{"formula": "wurtzite AlN", "sg": "P63mc", "case": "Tc on Al's site, charge -2, spin 2, about Cs symmetry", "xc": "PBEsol on HSE06 geometries", "total spin population on the Al atoms [electrons]": 0.47, "total spin population on the N atoms [electrons]": 0.84, "total spin population on the Tc atoms [electrons]": 2.69}
{"formula": "gaseous V(O)Et3", "case": "name: triethyloxovanadium", "xc": "binary-encounter-Bethe (BEB) theory on Hartree-Fock orbitals with an ωB97M-V threshold", "remark": "not checked against measurements", "Maxwellian-averaged ionization rate coefficient at an electron temperature of 2 eV [m³/s]": 4.2e-16, "Maxwellian-averaged ionization rate coefficient at an electron temperature of 3 eV [m³/s]": 3.5e-15, "Maxwellian-averaged ionization rate coefficient at an electron temperature of 5 eV [m³/s]": 2.4e-14, "Maxwellian-averaged ionization rate coefficient at an electron temperature of 10 eV [m³/s]": 1.4e-13}
{"formula": "initially bare GaAs(110), after adsorbing 8.9 H per nm²", "case": "1.35 nm² cell", "xc": "r2SCAN+rVV10", "number of back bonds broken in the simulation cell": 0}
{"formula": "diffusion of the interstitial O along the metastable form of the Σ5 (310)[001] symmetric tilt grain boundary in θ-CuAl2", "xc": "RPBE", "remark": "not checked against measurements; metastable, as the host can rebuild around the defect", "activation energy for migration along [001] [eV]": 0.71, "activation energy for migration along [1-30] [eV]": 1.75, "lowest-direction migration energy relative to bulk [eV]": -0.36, "migration barrier in the easiest direction minus the bulk's, plus the segregation energy [eV]": -0.62}
{"formula": "α-quartz GeO2", "case": "Al–F complex (AlGe–FO), charge 0, atom: O with 1 Al at 1.70 Å and 1 Ge at 1.72 Å, 1.7 Å from the defect", "xc": "r2SCAN ΔSCF", "remark": "such values missed their lab check", "O 1s XPS chemical shift relative to the defect-free host [eV]": -0.76, "initial-state O 1s binding-energy shift with respect to the pristine crystal [eV]": -1.05, "screening contribution to the O 1s binding-energy shift with respect to the pristine crystal [eV]": 0.29}
{"formula": "diamond (C)", "case": "Zn at a substitutional site (ZnC), charge 0, spin 1, about C2v symmetry, nucleus: Zn with 4 C at 1.78 to 1.84 Å, part of the defect, 1.84 Å from the atom with the most spin", "xc": "r2SCAN on HSE06 geometries", "⁶⁷Zn quadrupolar coupling constant CQ [MHz]": -72.9, "site spin magnetisation (Voronoi-cell integration) [electrons]": 0.243}
{"formula": "ordered Hf0.5Zr0.5O2", "sg": "#2", "case": "interstitial Ti atom (Ti_i), ordered alloy", "xc": "DD-RSH-CAM", "remark": "a lower state may be missing; less sure for a partly filled d or f shell; the carriers may be the host's own; a charge may not be stable; this method missed its lab check", "double acceptor level (-/2-) above Ev [eV]": 6.10, "double acceptor level (-/2-) below Ec [eV]": 0.43}
{"formula": "Σ5 (310)[001] symmetric tilt grain boundary in bcc Mo", "case": "normal tensile loading at 0 K, zero lateral strain, bicrystal of 52 sites, 5.2 Å minimum width, 13 Å GB spacing, cutoff 520 eV", "xc": "RPBE", "remark": "not checked against measurements; usually a few % past an instability", "ideal tensile strength (maximum normal stress) [GPa]": 26.5}
{"formula": "monolayer of MoS2", "case": "one impact of a neutral 25 eV Ne atom, incident along the normal, aimed at a point 0.1 Å from the highest Mo atom, on a line that passes 1.77 Å from S at the top and 1.80 Å from S at the top, slab at 0 K", "xc": "r2SCAN molecular dynamics", "remark": "not checked against measurements; one trajectory, not a mean", "E_kin(reflected Ne) [eV]": 8.14, "final-to-initial energy ratio of scattered Ne [%]": 32.6, "polar exit angle θf of scattered Ne, measured from the normal [deg]": 2, "deflection angle of the reflected Ne from its incoming direction [deg]": 178}
{"formula": "wurtzite BeO", "sg": "#186", "case": "Gd dopant on a Be site (GdBe)", "xc": "G0W0@r2SCAN + r2SCAN relaxation energies", "remark": "the host's gap may be too narrow; not converged with the cell's size; not checked against measurements; 4f levels left out", "acceptor level (0/-) above Ev [eV]": 9.10, "double acceptor level (-/2-) above Ev [eV]": 9.40}
{"formula": "adsorbate-free Co(0001)", "case": "F atom (bonded to N; one of 3 alike) of intact adsorbed NF3, adsorbate coverage of 1.19 per nm²", "xc": "r2SCAN on r2SCAN+rVV10 geometries", "remark": "at best metastable, as a reacted form is lower", "F Bader charge (ground state) [e]": -0.30, "Q_Bader of F (final state, incl. core-hole charge) [e]": 0.10, "ground-state spin moment on the fluorine atom [μ_B]": -0.01, "local spin moment of F in the presence of the core hole [μ_B]": -0.14, "extra electrons in the adsorbate's Bader volumes with the core hole relative to the ground state (overestimate of charge transfer)": 0.86}
{"formula": "m-HfO2", "case": "Os dopant on a Hf site (OsHf), charge +3, spin 1/2, about C1 symmetry, nucleus: O with 1 Os at 1.94 Å and 3 Hf at 2.27 to 2.43 Å, 1.94 Å from the atom with the most spin", "xc": "HSE06 hybrid DFT", "¹⁷O A-tensor eigenvalue of smallest magnitude [MHz]": 7.71, "¹⁷O principal hyperfine coupling constant (middle by magnitude) [MHz]": 11.4, "¹⁷O A-tensor eigenvalue of largest magnitude [MHz]": -37.6, "core-polarization contribution to the ¹⁷O isotropic hyperfine coupling constant [MHz]": 10.2}